Simulation summary

## La adatom on the Si-terminated (101) surface of ThSi2-type LaSi2, surface reconstructed within the as-cleaved cell, lowest-energy structure found
RPBE results
remark: the same calculation in r2SCAN missed its lab check on pure metals' adatoms; its lowest form is La on Si's site plus Si adatom; a lower path may exist; this form of the face wouldn't be stable in equilibrium
hopping barrier along [010]: 0.81 eV
diffusion activation energy parallel to [010], including the defect formation energy, for the stoichiometric crystal at 300 °C: 1.99 eV
transition state energy ETS along [010] with the unreconstructed defect as the energy zero: 0.51 eV
hopping barrier across [010]: 1.05 eV
sum of formation and migration energies for diffusion across [010], stoichiometric composition at 300 °C: 2.23 eV
energy barrier for migration transverse to [010] from the lowest metastable minimum on the path: 0.74 eV

## cubic scandium oxide [#206], C_i diffusion, path: the lowest for long-range travel, charge -2
HSE06 results
remark: not checked against measurements
migration barrier: 2.06 eV

## ZnO (zinc oxide), migration of the S_O–V_O pair, path: the lowest for long-range travel within one plane, charge +2
HSE06 results
remark: not checked against measurements
migration barrier: 1.62 eV

## Pd2Si (palladium silicide) [#189], Ir_i diffusion
RPBE on r²SCAN geometries results
remark: not checked against measurements; the whole cell distorts, so it may depend on the cell's size
in-plane migration barrier, (001) plane: 2.12 eV
migration energy for three-dimensional diffusion: 2.77 eV
highest saddle-point energy along the Ir diffusion path relative to bulk Ir: 2.57 eV
interstitial migration energy Em along a path that never takes a substitutional site: 2.70 eV

## MoSi2 (molybdenum disilicide) [#139], V_Mo center
RPBE results
remark: the same calculation in r2SCAN missed its lab check on diffusion in compounds; a lower path may exist; uses lower magnetic states in which it wasn't relaxed
Em in the basal plane: 5.30 eV
migration energy Em (∥ c): 6.94 eV

## Au (gold) [#225], Ir diffusion by exchange with a vacancy, Au-site substitutional–vacancy pair, vacancy also on the Au site
r²SCAN results
remark: not checked against measurements
migration energy for three-dimensional diffusion: 1.51 eV
E_saddle,max (solute hops) − E_min (solute–vacancy pair): 1.51 eV
impurity–vacancy binding energy (positive if attractive): 0.04 eV

## diffusion of the interstitial C along the coincidence interface of Al3Sc(111) with N-terminated TiN(111), 1:4 supercell match, relative rotation 0°, with the strain (-3.4% and -3.4%) applied to TiN
RPBE results
remark: the same calculation in r2SCAN missed its lab check; an idealized interface
migration barrier Em, [10-1] direction: 1.02 eV
migration barrier Em, [-12-1] direction: 1.02 eV
minimum migration barrier over directions, relative to the bulk value: -0.73 eV
migration barrier in the easiest direction minus the bulk's, plus the segregation energy: -0.83 eV

## TiSi2 (titanium disilicide) [#63], Mn diffusion by exchange with a vacancy, on the Ti site, paired with a V_Ti, axes a < c < b
RPBE on r²SCAN geometries results
remark: not checked against measurements; an upper bound; activation energies built on it missed their lab check
activation energy for migration in the [100] direction: 4.18 eV
upper-bound migration barrier for diffusion in the (010) plane: 4.60 eV
upper bound on the 3D migration barrier: 6.13 eV
E_saddle,max (solute hops) − E_min (solute–vacancy pair): 3.01 eV

## diffusion of the pair of substitutional As and a vacancy on Si sites in bulk fluorite NiSi2
PBEsol results
remark: not checked against measurements
migration energy: 1.34 eV

## AuAl2 (purple plague) [#225], Na diffusion by exchange with a vacancy, Al-site substitutional–vacancy pair, vacancy also on the Al site
RPBE on r²SCAN geometries results
remark: not checked against measurements; activation energies built on it missed their lab check
migration energy for three-dimensional diffusion: 0.90 eV
E_saddle,max (solute hops) − E_min (solute–vacancy pair): 0.08 eV

## Zr (zirconium) [#194], Y diffusion by exchange with a vacancy, Zr-site substitutional–vacancy pair, vacancy also on the Zr site
RPBE on r²SCAN geometries results
remark: not checked against measurements
in-plane migration barrier, (001) plane: 0.68 eV
upper bound on the 3D migration barrier: 0.72 eV
E_saddle,max (solute hops) − E_min (solute–vacancy pair): 0.41 eV
impurity–vacancy binding energy (positive if attractive): 0.14 eV

## diffusion of the interstitial N along the Σ9 (221)[1-10] symmetric tilt grain boundary in CsCl-type NiAl
RPBE results
remark: not checked against measurements
migration barrier Em, [1-10] direction: 0.65 eV
migration barrier Em, [11-4] direction: 1.43 eV
minimum migration barrier over directions, relative to the bulk value: 0.24 eV
migration barrier in the easiest direction minus the bulk's, plus the segregation energy: -0.97 eV